Task: estimate the HSE06-D3(BJ)//r2SCAN+rVV10 result for the reaction Si-H* + Hf(MeCp)2Me(OMe) → Si-Hf(MeCp)2(OMe)* + CH4 (Hf(MeCp)2Me(OMe) = methoxo(methyl)bis(methylcyclopentadienyl)hafnium) on silicon (100) surface, 2×1 dimer reconstruction, with one hydrogen atom on each dimer atom (1.18 nm² supercell) (remark: r2SCAN+rVV10 missed its lab check on barriers).
Answer: barrier height measured from the adsorbed state 1.30 eV and transition-state energy relative to the separated reactants 0.46 eV

Task: estimate the optB88-vdW//r2SCAN+rVV10 result for the reaction Mo(MeCp)(CO)2(NO) → Mo(MeCp)(CO)(NO)* + CO (Mo(MeCp)(CO)2(NO) = dicarbonyl(methylcyclopentadienyl)(nitrosyl)molybdenum) on methylated amorphous SiO2 (a model of SiOCH), with 2.8 Si-CH3 and 1.4 OH per nm² (1.45 nm² cell) (remark: r2SCAN+rVV10 missed its lab check on barriers; from a constrained structure, not a true saddle; one patch of a glass that a learned potential made; the slab may have a lower form).
Answer: barrier height measured from the adsorbed state 1.79 eV and transition-state energy relative to the separated reactants 0.75 eV

Task: estimate the optB88-vdW//r2SCAN+rVV10 result for the reaction Ru(tmm)(CO)3 → Ru(tmm)(CO)2* + CO* (Ru(tmm)(CO)3 = tricarbonyl(trimethylenemethane)ruthenium) on clean Co(0001) surface (0.84 nm² supercell) (remark: r2SCAN+rVV10 missed its lab check on barriers; the adsorbed molecule has a nearly broken bond).
Answer: barrier height measured from the adsorbed state 0.32 eV

Task: estimate the RPBE//r2SCAN+rVV10 result for the reaction H2 → H* + H* (dissociative adsorption) on Mo(110)-(2×1)-O surface (0.5 ML, threefold hollow sites) (1.12 nm² surface cell) (remark: r2SCAN+rVV10 missed its lab check on barriers).
Answer: ΔE‡ (from the adsorbed state) 0.05 eV, transition-state energy relative to the separated reactants 0.27 eV, reverse barrier 0.75 eV and max(E$_{j}$ − E$_{i}$) over all states i and later states j of the reaction path 0.27 eV